Simulation summary

rev-vdW-DF2 predicts that the band of the rock of CH3 bonded to Si (the higher in wavenumber of 2 such; 2 modes per cell) at the reacting site after the step O-H* + SiMe3(OEt) → O-SiMe2(OEt)* + CH4 on amorphous SiO₂ with 4.1 OH/nm² (1.5 nm² surface cell) (remark: such values missed their lab check in r2SCAN+rVV10; one small patch, and a learned potential made the glass; the product may have lower forms) has an intensity-weighted centroid of the harmonic frequencies of 832 1/cm.
HSE06-D3(BJ)//r2SCAN+rVV10 predicts that a neutral S atom on C's site in clean C(001)-2×1 (diamond) (1.01 nm² supercell) (remark: r2SCAN+rVV10 missed its lab check; a carrier lies partly on the slab's underside; its electronic state is in doubt; the reference's carrier lies at the surface, so it depends on that one's depth) has a segregation energy from the ninth to the top atomic layer, negative if favourable of -10.34 eV, a segregation energy from the ninth to the third atomic layer (between the dimer rows), negative if favourable of -3.71 eV, a third-layer segregation energy under a dimer row, referenced to the ninth layer, negative if favourable of -3.87 eV, a segregation energy from the ninth to the fourth atomic layer (between the dimer rows), negative if favourable of -2.62 eV, an E_seg(9→4), site below a dimer row, negative = favourable of -1.82 eV and a segregation energy from the ninth to the sixth atomic layer, negative if favourable of -0.57 eV.
BEEF-vdW on rev-vdW-DF2 geometries gives an ordered monolayer of the thiol C6H6S (R-SH → RS* + ½ H2, R = phenyl) on (0001) face of bare titanium (remark: not checked against measurements; r2SCAN+rVV10's magnetism here may be an artefact; a small difference, which magnifies errors; at one density or more, a ring has leant over, and binds through its carbons; at one density or more, without spin, though the layer may be magnetic; at one density or more, a packing with broken molecules is lower, so the layer may not last) a differential reaction energy per molecule from 3.85 to 4.49 molecules/nm² (negative = favorable) of -0.1 eV.
LDA on r2SCAN+rVV10 geometries predicts that a free-standing (1̄11) slab of monoclinic (P21/c) ZrO₂ with 6 cation layers (with 2 H2O taken up on each face, doped with 1 Ti for Zr per 44 Å² cell, dopants in the outermost cation layer) (remark: not checked against measurements; sensitive to the arrangement of H) has a dopant-induced shift in the vacuum-level step ΔE_vac (dopant side minus far side) of -0.28 eV.
GGA-PBEsol predicts that the band of the Hf-Cl stretch of Cl bonded to Hf (the higher in wavenumber of 2 such; one mode per cell) at the reacting site before the step O-H* + O-HfCl3* → (O)2HfCl2* + HCl (earlier: HfCl4 binds at O-H and loses Cl as HCl) on amorphous InGaZnO₄ with 6.9 OH/nm² (1.2 nm² surface cell) (remark: not checked against measurements; one small patch, and a learned potential made the glass) has an I_IR per cell (E ⊥ surface) of 31 km/mol.
RPBE on rescaled r2SCAN geometries predicts that a free-standing 0.72 nm thick (100) film of Ta2Si [I4/mcm] (7 atomic layers, both faces Si-terminated) (remark: not checked against measurements) has an energy ΔE above the bulk crystal at T = 0 K with diamond-phase Si as the reservoir for atoms in excess of stoichiometry of 0.547 eV atom⁻¹ and an excess energy normalized by nominal surface area (T = 0 K, extra atoms referred to diamond-phase Si) of 1.93 J/m².
HSE gives interstitial O in amorphous In-Ga-Zn oxide (In:Ga:Zn = 1:2:1) (mean over 4 sites with 2 In + 1 Ga + 1 Zn around the defect's anion) (remark: a learned potential made the glass; not checked against measurements; it may sooner change its charge at some sites; a lower hop is often missed) a lowest single-hop barrier (charge -2, the spare oxide ion moves on) of 0.74 eV.
rev-vdW-DF2 gives the surface reaction AlHCl₂_ads → AlHCl_ads + Cl_ads on single-crystal Co(0001) (remark: this method missed its lab check; a bond is so stretched that an adsorbate may be little more than its pieces; the saddle has no imaginary mode on a rigid slab) a barrier height from the adsorbed reactant to the transition state of 0.01 eV.
PBE0-D3(BJ)//ωB97X-D3(BJ) predicts that the encounter complex for gas-phase conversion of RuF₅ and TiCl₄ into RuClF₄ and TiCl₃F by ligand exchange (quartet state) (remark: not checked against measurements) has an enthalpy relative to the separated reactants at 298 K of -8.8 kJ/mol.
ωB97M-V/SMD//B3LYP-D4 predicts that Si-O bond breaking by H₃PO₄(aq) in SiO₂ modeled as a Si(OH)F₂-OSiH₃ cluster (2 added explicit waters, c(etchant) = 1 mol/L, along the associative path) (remark: this method missed its lab check) has a reactant complex (RC) electronic energy relative to infinitely separated reactants of -45.1 kJ/mol, an electronic energy of the first transition state (Si-O bond formation) relative to the separated reactants of -34.6 kJ/mol, a first-intermediate (adduct) electronic energy relative to the free reactants of -40.8 kJ/mol, a TS2 electronic energy (H transfer, vs. free reactants) of -12.4 kJ/mol, a ΔE_elec of INT2 (adduct) vs. separated reactants of -16.4 kJ/mol and an electronic energy ΔE of the third TS (rupture of the Si–O bond) measured from the isolated reactants of -12.0 kJ/mol.
r²SCAN predicts that an O atom (neighbours Zn at 2.00 Å (which has 3 O), Zn at 2.10 Å (4 O), In at 2.10 Å (4 O), In at 2.35 Å (5 O); 2.47 Å from the defect) at an O vacancy holding two H (charge 0; as two H on metals; the missing O was bonded to 1 In, 1 Ga and 1 Zn; nearest metals Ga at 1.8 Å, Zn at 1.9 Å, In at 2.2 Å, Ga at 3.2 Å and Ga at 3.5 Å) in amorphous In-Ga-Zn oxide (In:Ga:Zn = 3:2:1) (remark: such values missed their lab check; a learned potential made the glass; the sign means little, as η is near 1) has a ¹⁷O QCC (C_Q) of 1.06 MHz and an electric-field-gradient (EFG) asymmetry η of 0.91.
HSE gives a Mg–Si defect pair (Mg_{Hf}–Si_{Hf}) in ferroelectric orthorhombic hafnium oxide (charge -1, spin 1/2, about C1 symmetry, nucleus: Hf with 7 O at 2.03 to 2.44 Å, 2.44 Å from the atom with the most spin) (remark: this charge is never the stable one; the electron may be partly the host's own; the isotropic part lacks core polarization) a hafnium-177 hyperfine interaction tensor eigenvalue closest to zero of -4.94 MHz, a ¹⁷⁷Hf principal hyperfine coupling constant (middle by magnitude) of -5.12 MHz and a ¹⁷⁷Hf A-tensor eigenvalue of largest magnitude of -5.43 MHz.
HSE06 ΔSCF on r2SCAN+rVV10 geometries gives a Br atom (bonded to Ge of the surface; one of 2 alike) of reacted Br2 (split into 2 × Br (on Ge)) on bare Ge(100) slab with p(2×2) dimer buckling (adsorbed at a surface density of 0.78 × 10¹⁴ per cm²) (remark: its lab check passed, but had no case like this; other products may be lower) a binding energy E_b of the bromine 3d5/2 level with respect to the vacuum level of the surface without adsorbates (calibrated to one measured line) of 73.33 eV.
r2SCAN on HSE06 geometries gives an Al–Mg defect pair (Al_{In}–Mg_{In}) in bixbyite indium oxide (charge 0, spin 1/2, on the In site with 6 O at a mean 2.18 Å and the In site with 6 O at a mean 2.19 Å, about C1 symmetry, nucleus: Mg with 5 O at 2.01 to 2.28 Å, part of the defect, 2.6 Å from the atom with the most spin) (remark: a lower, rearranged state exists; the isotropic part lacks core polarization) an A_iso(²⁵Mg) of 2.96 MHz and a b(²⁵Mg) = (A∥ − a)/2 of -0.11 MHz.
HSE06 on r2SCAN geometries predicts that an O atom (bonded to 1 Ga and 3 Zn; 3.67 Å from the defect) at interstitial H (charge -1; as a hydroxyl; nearest metals Zn at 2.3 Å, Zn at 2.5 Å, Zn at 2.5 Å, Zn at 2.6 Å and Zn at 2.9 Å) in amorphous In-Ga-Zn-O (In:Ga:Zn = 1:1:4) (remark: such values missed their lab check; a learned potential made the glass; metals trap two of the electrons, and in HSE06 such forms are almost never as stable as charge +1; includes a lasting rearrangement of the glass) has a ¹⁷O QCC (C_Q) of -2.02 MHz.
transition-state theory on r2SCAN+rVV10 predicts that the etch step (*N)2(*NH)Si(OH) + HF(g) + NH3(g) → (*N)2SiF(OH)···*NH2 + NH3(g) (HF adding across the Si-N back bond (to *NH), with NH3 as the proton's relay) on β-Si3N4(0001) with 6.0 OH and 6.0 NH per nm² (1.50 nm² cell) (remark: this method missed its lab check on barriers; a higher saddle may lie on the way; a lower path may exist; a proton is already shared or passed in the adsorbed state; the products lie above the transition state; the saddle covers only a later part of the step; the surface is metastable, as it has a lower form) has a log₁₀ of the surface reaction rate constant k (s⁻¹) from the adsorbed state at 25 °C of -14.8, a log₁₀ of the surface reaction rate constant k (s⁻¹) from the adsorbed state at 250 °C of -2.8 and a log₁₀ of the surface reaction rate constant k (s⁻¹) from the adsorbed state at 600 °C of 3.6.